DFT results

ZnSnSi<sub>2</sub>O<sub>6</sub> in C2/c | r2SCAN | volume 13.3 Å³/atom
Rb6IrF12 in R-3 | r2SCAN | volume 24.5 Å³/atom
V3(PO4)2 in P-1 | r2SCAN+U | volume 11.5 Å³/atom
NiPt2Cu in R-3m | r2SCAN | volume 13.5 Å³/atom
bismuth antimonide in R3m | r2SCAN+rVV10 | volume 33.2 Å³/atom
Ni2IrSe6 in C2/m | r2SCAN+rVV10 | volume 18.7 Å³/atom
Ca<sub>12</sub>MgZn<sub>6</sub> in Im-3 | r2SCAN | volume 31.4 Å³/atom
CaRhIn in P-62m | r2SCAN | volume 21.6 Å³/atom
Ta2MnRu5B2 in P4/mbm | r2SCAN | volume 12.7 Å³/atom
LaMgCoGa<sub>2</sub> in P4/mmm | r2SCAN | volume 20.0 Å³/atom
Y4Co3 in R-3m | r2SCAN | volume 21.8 Å³/atom
Fe<sub>2</sub>AuCl<sub>6</sub> in C2 | r2SCAN+U+rVV10 | volume 25.9 Å³/atom
V<sub>6</sub>Rh<sub>5</sub>Pt in Immm | r2SCAN | volume 13.7 Å³/atom
SrNi<sub>2</sub>Sn in P6<sub>3</sub>/mmc | r2SCAN | volume 21.6 Å³/atom
Cs4MgCdPb2 in C2/m | r2SCAN | volume 48.4 Å³/atom
Fr2TlCoF6 in Immm | r2SCAN+U | volume 19.8 Å³/atom
Sr<sub>2</sub>BiInS<sub>5</sub> in Cmc2<sub>1</sub> | r2SCAN+rVV10 | volume 24.9 Å³/atom
Y2Au4CdIn in P4/mmm | r2SCAN | volume 20.9 Å³/atom
C9H3DyO6 in P4322 | r2SCAN+rVV10 | volume 19.1 Å³/atom
Na<sub>2</sub>RuNbO<sub>6</sub> in P2<sub>1</sub>/c | r2SCAN | volume 11.3 Å³/atom
La<sub>2</sub>Ni<sub>3</sub>Si<sub>6</sub> in Cmmm | r2SCAN | volume 16.5 Å³/atom
SrLaAgSe2S in Cmcm | r2SCAN+rVV10 | volume 26.0 Å³/atom
LiRh<sub>2</sub>Ga in Fm-3m | r2SCAN | volume 12.8 Å³/atom
Sr<sub>2</sub>NiIrGa<sub>4</sub> in Amm2 | r2SCAN | volume 20.8 Å³/atom